Computed values

## ZrLa [Pm-3m]
AM05 results
energy of formation: 0.3 eV/atom